cubic Na3Sb (space group Fm-3m) (-0.5% uniaxial strain along [001]) was studied in vdW-DF-cx, where its energy relative to the unstrained structure equals 0.029 meV per atom and its stress along the uniaxial loading direction (positive for tension) equals -0.067 GPa.